GGA-PBEsol predicts that Ta$_3$W$_4$ (space group I4mm) has an atomic volume of 16.8 Å³ per atom.